Calculations on (111) cleavage through a layer of substitutional As on Si sites in CoSi₂ (Fm3̄m, no. 225) (fluorite-type structure, 2.05 As per nm² (1 per 4 primitive surface cells), charge-neutral cell, cleaved between atomic planes 1.53 Å apart, Si-terminated on both sides) with RPBE on rescaled r²SCAN geometries (remark: not checked against measurements) yield a change in the rigid work of separation per As atom (from the pure crystal's) of -1.36 eV, a peak traction (in rigid separation, estimated at r2SCAN's peak opening) of 22.2 GPa and a relative change in the peak traction (from the pure crystal's, estimated at r2SCAN's peak opening) of -11.9 %.